r2SCAN meta-GGA predicts that trigonal Ca9As3N2 (space group #164) has an elastic stiffness constant C11 of 101 GPa, an elastic stiffness constant C12 of 29.4 GPa, an elastic stiffness constant C13 of 21.9 GPa, an elastic stiffness constant C33 of 106 GPa, an elastic stiffness constant C44 of 28.3 GPa and an elastic stiffness constant C14 of -10.0 GPa.

r2SCAN+U predicts that monoclinic TiRbP2O7 (space group #14) has an elastic stiffness constant C46 of -0.2 GPa.

r2SCAN meta-GGA predicts that monoclinic TiCrAgS4 (space group #8) has an elastic stiffness constant C11 of 68.2 GPa, an elastic stiffness constant C12 of 34.3 GPa, an elastic stiffness constant C13 of 47.9 GPa, an elastic stiffness constant C22 of 143 GPa, an elastic stiffness constant C23 of 41.0 GPa and an elastic stiffness constant C33 of 107 GPa.

r2SCAN meta-GGA predicts that orthorhombic MgBaF4 (space group #63) has an elastic stiffness constant C11 of 132 GPa, an elastic stiffness constant C12 of 23.2 GPa, an elastic stiffness constant C13 of 60.1 GPa, an elastic stiffness constant C22 of 82.7 GPa, an elastic stiffness constant C23 of 27.5 GPa and an elastic stiffness constant C33 of 131 GPa.

r2SCAN meta-GGA predicts that orthorhombic Th2S5 (space group #60) has an elastic stiffness constant C11 of 161 GPa, an elastic stiffness constant C12 of 68.8 GPa, an elastic stiffness constant C13 of 71.6 GPa, an elastic stiffness constant C22 of 177 GPa, an elastic stiffness constant C23 of 74.1 GPa and an elastic stiffness constant C33 of 148 GPa.

r2SCAN meta-GGA predicts that orthorhombic AlNi4La (space group #65) has an elastic stiffness constant C11 of 201 GPa, an elastic stiffness constant C12 of 88.7 GPa, an elastic stiffness constant C13 of 99.4 GPa, an elastic stiffness constant C22 of 213 GPa, an elastic stiffness constant C23 of 90.9 GPa and an elastic stiffness constant C33 of 245 GPa.

r2SCAN meta-GGA gives tetragonal Ga2AgPtSr (space group #129) an elastic stiffness constant C11 of 115 GPa, an elastic stiffness constant C12 of 52.5 GPa, an elastic stiffness constant C13 of 77.5 GPa, an elastic stiffness constant C33 of 104 GPa, an elastic stiffness constant C44 of 31.3 GPa and an elastic stiffness constant C66 of 14.2 GPa.

r2SCAN+U predicts that cubic Fe3MgSr4O12 (space group #229) has an elastic stiffness constant C11 of 250 GPa, an elastic stiffness constant C12 of 86.9 GPa and an elastic stiffness constant C44 of 97.8 GPa.